Computed values

Calculations on a regular O atom near the interface of amorphous SiO2 on β-Ga2O3(-201) (1.4 Å into the amorphous SiO2 from interface 1, total charge +1, reaction: among the atoms of O-H, a step that breaks Ga-O and O-H and forms O-H) with HISS + transition-state theory with a kT/h prefactor (remark: one path at one site in one model; a more direct path may be much lower; not checked against measurements) yield an order of magnitude, log10(k/s⁻¹), of the forward rate with zero-point vibrational energy correction at 125 °C of 6.1 and an order of magnitude, log10(k/s⁻¹), of the forward rate with zero-point vibrational energy correction at 400 °C of 9.1.

Calculations on an O vacancy near the interface of amorphous La2O3 on amorphous HfO2 (5.7 Å into the amorphous La2O3 from interface 1, total charge +1, reaction: H in the O vacancy → the vacancy + H on a nearby anion) with HISS + transition-state theory with a kT/h prefactor (remark: one path at one site in one model; not checked against measurements) yield an order of magnitude, log10(k/s⁻¹), of the forward rate with zero-point vibrational energy correction at 125 °C of -17.4, an order of magnitude, log10(k/s⁻¹), of the forward rate with zero-point vibrational energy correction at 400 °C of -4.8, a log10(k<sub>rev</sub>/s⁻¹) with zero-point energy correction at 125 °C of 8.2 and a log10(k<sub>rev</sub>/s⁻¹) with zero-point energy correction at 400 °C of 10.4.

With RPBE + transition-state theory with a kT/h prefactor, we obtain for a dangling bond of O3≡Ge• type near the Ge(001)/GeO<sub>2</sub> interface (3.7 Å into the amorphous GeO2 from interface 2, total charge 0, reaction: Ge-Cl + H2O → Ge-OH + HCl) (remark: one path at one site in one model; an end point may not be fully relaxed; not checked against measurements) an order of magnitude, log10(k/s⁻¹), of the forward rate with zero-point vibrational energy correction at 125 °C of 7.3, an order of magnitude, log10(k/s⁻¹), of the forward rate with zero-point vibrational energy correction at 400 °C of 9.8, a log10(k<sub>rev</sub>/s⁻¹) with zero-point energy correction at 125 °C of -1.9 and a log10(k<sub>rev</sub>/s⁻¹) with zero-point energy correction at 400 °C of 4.4.

With r²SCAN+rVV10 + transition-state theory with a kT/h prefactor, we obtain for a regular As-As bond near the Al<sub>2</sub>O<sub>3</sub>/As-terminated GaAs(001) interface (1.5 Å into the GaAs from interface 2, the lower As-terminated (001) face of GaAs against Al2O3, total charge 0, reaction: As-As + H2O → As-OH + H-As) (remark: one path at one site in one model; may include a change elsewhere in the stack; more than one step, with one saddle converged; not checked against measurements) an order of magnitude, log10(k/s⁻¹), of the forward rate with zero-point vibrational energy correction at 125 °C of -18.4, an order of magnitude, log10(k/s⁻¹), of the forward rate with zero-point vibrational energy correction at 400 °C of -5.4, a log10(k<sub>rev</sub>/s⁻¹) with zero-point energy correction at 125 °C of -5.0 and a log10(k<sub>rev</sub>/s⁻¹) with zero-point energy correction at 400 °C of 2.5.

With HISS + transition-state theory with a kT/h prefactor, we obtain for an O vacancy near the interface of amorphous SiO2 on rutile SnO2(101) (1.9 Å into the rutile SnO2 from interface 1, total charge +1, reaction: H in the O vacancy → the vacancy + H on a nearby anion) (remark: one path at one site in one model; a route with other bond changes is lower; not checked against measurements) an order of magnitude, log10(k/s⁻¹), of the forward rate with zero-point vibrational energy correction at 125 °C of -17.0, an order of magnitude, log10(k/s⁻¹), of the forward rate with zero-point vibrational energy correction at 400 °C of -4.5, a log10(k<sub>rev</sub>/s⁻¹) with zero-point energy correction at 125 °C of -16.6 and a log10(k<sub>rev</sub>/s⁻¹) with zero-point energy correction at 400 °C of -4.3.

With r²SCAN+rVV10 + transition-state theory with a kT/h prefactor, we obtain for a Ge dangling bond bonded to two Si atoms and one Ge atom near the interface between SiO<sub>2</sub> and fully relaxed Si<sub>0.75</sub>Ge<sub>0.25</sub>(001) (0.9 Å into the Si0.75Ge0.25 from interface 1, total charge 0, reaction: Ge• + H2O → Ge-OH + H) (remark: one path at one site in one model; the released atom ends up bonded, not free; not checked against measurements) an order of magnitude, log10(k/s⁻¹), of the forward rate with zero-point vibrational energy correction at 125 °C of 5.5, an order of magnitude, log10(k/s⁻¹), of the forward rate with zero-point vibrational energy correction at 400 °C of 8.7, a log10(k<sub>rev</sub>/s⁻¹) with zero-point energy correction at 125 °C of 5.2 and a log10(k<sub>rev</sub>/s⁻¹) with zero-point energy correction at 400 °C of 8.6.

Calculations on a silicon dangling bond backed by two Si and one Ge near the interface of SiO<sub>2</sub> on Si<sub>0.5</sub>Ge<sub>0.5</sub>(001) biaxially strained to Si (0.8 Å into the Si0.5Ge0.5 from interface 2, total charge 0, reaction: Si-H + H2O → Si-OH + H2) with HISS + transition-state theory with a kT/h prefactor (remark: one path at one site in one model; not checked against measurements) yield an order of magnitude, log10(k/s⁻¹), of the forward rate with zero-point vibrational energy correction at 125 °C of -3.5, an order of magnitude, log10(k/s⁻¹), of the forward rate with zero-point vibrational energy correction at 400 °C of 3.4, a log10(k<sub>rev</sub>/s⁻¹) with zero-point energy correction at 125 °C of -6.2 and a log10(k<sub>rev</sub>/s⁻¹) with zero-point energy correction at 400 °C of 1.8.

Calculations on a Ga dangling bond back-bonded to three As atoms near the Al<sub>2</sub>O<sub>3</sub>/In<sub>0.5</sub>Ga<sub>0.5</sub>As(110) interface (1.2 Å into the In0.5Ga0.5As from interface 1, the upper (110) face of In0.5Ga0.5As against Al2O3, total charge 0, reaction: Ga-H → bare Ga + H in a nearby bond) with RPBE + transition-state theory with a kT/h prefactor (remark: one path at one site in one model; the bonds that change differ from those named; an end point may not be fully relaxed; not checked against measurements) yield an order of magnitude, log10(k/s⁻¹), of the forward rate with zero-point vibrational energy correction at 125 °C of -2.9 and an order of magnitude, log10(k/s⁻¹), of the forward rate with zero-point vibrational energy correction at 400 °C of 3.8.

Calculations on an interface-adjacent O vacancy for o-HfO<sub>2</sub>(100) on a-SiO<sub>2</sub> (0.6 Å into the amorphous SiO2 from interface 1, total charge +1, reaction: H in the O vacancy → the vacancy + H on a nearby anion) with r²SCAN + transition-state theory with a kT/h prefactor (remark: one path at one site in one model; not checked against measurements) yield an order of magnitude, log10(k/s⁻¹), of the forward rate with zero-point vibrational energy correction at 125 °C of -17.3, an order of magnitude, log10(k/s⁻¹), of the forward rate with zero-point vibrational energy correction at 400 °C of -4.8, a log10(k<sub>rev</sub>/s⁻¹) with zero-point energy correction at 125 °C of 8.1 and a log10(k<sub>rev</sub>/s⁻¹) with zero-point energy correction at 400 °C of 10.3.

Calculations on an interface-adjacent O vacancy for o-Hf<sub>0.5</sub>Zr<sub>0.5</sub>O<sub>2</sub>(100) on a-Al<sub>2</sub>O<sub>3</sub> (0.8 Å into the orthorhombic Hf0.5Zr0.5O2 from interface 1, total charge +1, reaction: H in the O vacancy → the vacancy + H on a nearby anion) with HISS + transition-state theory with a kT/h prefactor (remark: one path at one site in one model; a higher saddle may be missing; not checked against measurements) yield an order of magnitude, log10(k/s⁻¹), of the forward rate with zero-point vibrational energy correction at 125 °C of -37.4 and an order of magnitude, log10(k/s⁻¹), of the forward rate with zero-point vibrational energy correction at 400 °C of -16.6.

Calculations on an O vacancy near the interface of SiO2 on the polar faces of 4H-SiC (model 3) (0.6 Å into the amorphous SiO2 from interface 2, the C face, (000-1), of 4H-SiC against SiO2, total charge 0, reaction: Si-C + H2 → Si-H + H-C) with RPBE + transition-state theory with a kT/h prefactor (remark: one path at one site in one model; may include a change elsewhere in the stack; not checked against measurements) yield an order of magnitude, log10(k/s⁻¹), of the forward rate with zero-point vibrational energy correction at 125 °C of -22.5, an order of magnitude, log10(k/s⁻¹), of the forward rate with zero-point vibrational energy correction at 400 °C of -7.8, a log10(k<sub>rev</sub>/s⁻¹) with zero-point energy correction at 125 °C of -12.8 and a log10(k<sub>rev</sub>/s⁻¹) with zero-point energy correction at 400 °C of -2.1.

With HISS + transition-state theory with a kT/h prefactor, we obtain for an O vacancy near the interface of amorphous Al<sub>2</sub>O<sub>3</sub> on monolayer MoS<sub>2</sub> (6.2 Å into the amorphous Al2O3 from interface 1, total charge +1, reaction: H in the O vacancy → the vacancy + H on a nearby anion) (remark: one path at one site in one model; may include a change elsewhere in the stack; not checked against measurements) an order of magnitude, log10(k/s⁻¹), of the forward rate with zero-point vibrational energy correction at 125 °C of -29.0, an order of magnitude, log10(k/s⁻¹), of the forward rate with zero-point vibrational energy correction at 400 °C of -11.6, a log10(k<sub>rev</sub>/s⁻¹) with zero-point energy correction at 125 °C of 3.8 and a log10(k<sub>rev</sub>/s⁻¹) with zero-point energy correction at 400 °C of 7.7.

Calculations on oxygen vacancy near the a-Al<sub>2</sub>O<sub>3</sub>/a-SiO<sub>2</sub> interface (0.5 Å into the amorphous Al2O3 from interface 2, total charge +1, reaction: H in the O vacancy → the vacancy + H on a nearby anion) with r²SCAN + transition-state theory with a kT/h prefactor (remark: one path at one site in one model; not checked against measurements) yield an order of magnitude, log10(k/s⁻¹), of the forward rate with zero-point vibrational energy correction at 125 °C of -16.3, an order of magnitude, log10(k/s⁻¹), of the forward rate with zero-point vibrational energy correction at 400 °C of -4.1, a log10(k<sub>rev</sub>/s⁻¹) with zero-point energy correction at 125 °C of -0.4 and a log10(k<sub>rev</sub>/s⁻¹) with zero-point energy correction at 400 °C of 5.3.